Simulation summary

1. amorphous InGaZnO4 of low density (5.24 g/cm³), O atom (of a hydroxyl; neighbours Ga at 1.88 Å (which has 4 O), In at 2.15 Å (5 O); H at 0.966 Å; 0.97 Å from the defect) at interstitial H (charge +1; as a hydroxyl; nearest metals Ga at 2.4 Å, In at 2.6 Å, Zn at 3.2 Å, Zn at 3.4 Å and Ga at 3.8 Å): HSE06 on r²SCAN geometries (remark: such values missed their lab check; a learned potential made the glass; the structure isn't a minimum in HSE06; the sign means little, as η is near 1) ¹⁷O QCC (C_Q) 7.66 MHz, quadrupolar asymmetry 0.86